Simulation summary

Calculations on Sb substituting for Al (SbAl) in alpha-Al2O3 (overall spin moment 1 μB when the defect charge is -1, 0 μB when it is -2) with DD-r2SCAN (remark: such barriers missed their lab check, and real ones can be far lower) yield a classical capture barrier from the configuration-coordinate curves (electron capture at charge -1) of 0.05 eV and a Marcus capture barrier (electron capture at charge -1) of 0.03 eV.
With ωB97X-D3(BJ), we obtain for gaseous RuMe4⁺ (doublet, cation of: tetramethylruthenium) a Hirshfeld charge on the Ru atom of 0.70 e, a Hirshfeld charge on each methyl ligand of 0.07 e, a Hirshfeld spin population on the Ru atom of 0.91 and a Hirshfeld spin population on each methyl ligand of 0.02.